With DFT-PBEsol, we obtain for ScZnAlC2 in P-4m2 an electron band mass of 0.47 m_e.

With RPBE, we obtain for BiBr6Cs2Li in Fm-3m an electron band mass of 0.50 m_e.

With DFT-PBEsol, we obtain for a two-dimensional structure of ClCu an electron band mass of 0.51 m_e.

With DFT-PBE, we obtain for Ga4PAs3 in R3m (-4.5% uniaxial strain along [0001]) an electron band mass of 0.13 m_e. As measured, GaP0.25As0.75 (alloy, F-43m) has an electron mass of 0.15 m_e (5.7e+18 carriers per cm³, 300 K, n-type, reflectivity and Faraday rotation).

Calculations on AlBiO6Sr2 in Fm-3m with r²SCAN+D3(BJ) yield an electron band mass of 0.22 m_e.

With DFT-PBE, we obtain for MnO3Ti in R3c (biaxial ε_∥ = +1.5%, (0001) plane) (remark: doubtful) an electron band mass of 2.46 m_e.

With DFT (LDA), we obtain for In2Ga6Te3Se5 in P3m1 (at 1 GPa) (remark: doubtful: the gap is so narrow that the bands may be inverted) an electron band mass of 0.06 m_e.

Calculations on ordered ZnTe0.75S0.25 in P-43m (-2.4% biaxial (001) strain at constant perpendicular cell length) with rSCAN yield an electron band mass of 0.26 m_e.

Calculations on In3ScO6 in R32 with SCAN yield an electron band mass of 0.29 m_e.

With DFT-PBEsol, we obtain for Hf2O8TiV in Cm (remark: doubtful) an electron band mass of 2.41 m_e.

Calculations on Ba2In2O5 in Ima2 with LAK yield an electron band mass of 0.31 m_e.

Calculations on GeSiO4 in C2 with DFT-PBE yield an electron band mass of 0.65 m_e.